Simulation summary

- Sr2Ir3O8 (space group C2/m), double counting: following, kelvin: 600: r2SCAN+DMFT at 600 K, paramagnetic energy gap from paramagnetic DMFT 0.0 eV
- Hg24Cd7MoSe32 (space group Cm): r2SCAN+rVV10 V/N 29 A^3/atom
- TiSnO4 (space group Cmmm), Co on Ti's site: the study of a defect (r2SCAN, against HSE06's band edges) defect formation energy at mid-gap under the most favorable growth conditions 1.34 eV
- (107) Cr2Rh3 surface (space group I4/mmm): r2SCAN+rVV10 WF 4.5 eV
- (110) SnSe2 surface (space group I4/mcm): r2SCAN+rVV10 specific surface energy 0.3 J/m^2
- TiCuAl (space group Imma): GGA-PBEsol bulk modulus K 135 GPa
- A15 Nb3Os (space group Pm-3n): r²SCAN formation energy -0.3 eV/atom
- AgZn2InTe4 (space group I-4): HSE06 computed minimum direct band gap 1.34 eV, computed Eg^SOC 1.07 eV